tetragonal ordered LaZn2In0.5Ga1.5 (space group P-4m2, No. 115), neutral N_{i}, 30-atom supercell, referenced to the pure elements | DFT-PBEsol | ΔEf: 0.27 eV
orthorhombic ordered Cd0.75Zn0.25Te (space group Pmc2_1, No. 26), neutral Cu_{i}, 32-atom supercell, referenced to the pure elements | vdW-DF3-opt1 (remark: doubtful: it includes the strain energy of another functional's geometry) | ΔEf: 1.64 eV
tetragonal Ga2ZnSc3 (space group P4/mmm, No. 123), neutral Ga_{Zn}, 24-atom supercell, referenced to the pure elements | DFT-HSE06 (remark: doubtful: it includes the strain energy of another functional's geometry) | ΔEf: -0.48 eV
Y2Ni3Cu (space group P63/mmc), neutral Ni vacancy, 36-atom cell, from the pure elements | vdW-DF2 (remark: doubtful: it includes the strain energy of another functional's geometry) | ΔEf: 1.65 eV
rhombohedral Pt3NiCaO8 (space group R-3m, No. 166), neutral Vac_{O} (next to 1 Ni and 2 Pt), 26-atom supercell, referenced to the pure elements | r²SCAN+rVV10 (remark: doubtful: it includes the strain energy of another functional's geometry) | ΔEf: 2.89 eV
rhombohedral Al2Ga2BAs5 (space group R3m, No. 160), neutral Vac_{Ga} (site 2 of 2), 40-atom supercell, referenced to the pure elements | PET-OMAD-S+D3(BJ) (machine-learned potential) | ΔEf: 2.66 eV
monoclinic PbLi2K2O4 (space group C2/m, No. 12), neutral K_{i}, 27-atom supercell, referenced to the pure elements | AM05 (remark: doubtful: it includes the strain energy of another functional's geometry) | ΔEf: 1.68 eV
trigonal AlNiSc (space group P31m, No. 157), neutral Vac_{Ni} (6-fold site), 27-atom supercell, referenced to the pure elements | DFT-PBEsol | ΔEf: 1.21 eV
tetragonal ordered LaZn2Sn0.5Ge1.5 (space group P-4m2, No. 115), neutral Vac_{Zn} (site 3 of 3), 30-atom supercell, referenced to the pure elements | r²SCAN+D3(BJ)-ATM+SOC (remark: doubtful: it includes the strain energy of another functional's geometry) | ΔEf: -0.40 eV
orthorhombic Pb3Sr5F (space group Fmmm, No. 69), neutral Vac_{Sr} (4-fold site), 36-atom supercell, referenced to the pure elements | DFT (LDA) (remark: doubtful: it includes the strain energy of another functional's geometry) | ΔEf: 2.73 eV
AuAl7 (space group Fm-3m), neutral C interstitial, 64-atom cell, Au-rich | DFT-r2SCAN (remark: doubtful) | ΔEf: 0.96 eV
tetragonal WCuBa2O6 (space group I4/mmm, No. 139), neutral Vac_{O} (5-fold site), 30-atom supercell, referenced to the pure elements | r²SCAN+D3(BJ)-ATM | ΔEf: 3.97 eV